DFT results

Within r²SCAN, Al12Ge (R-3) is found to have an atomic volume of 16 Å^3/atom.
Within r²SCAN, ScPt4 (P4/m) is found to have an average surface energy of the equilibrium crystal shape of 1.90 J m-2, a Wulff shape flatness of 1, a particle elongation (Gibbs–Wulff construction) of 1, a degree of sphericity of the equilibrium crystal habit of 0.93 and a ΔEf (5 nm particle) of -0.642 eV atom⁻¹.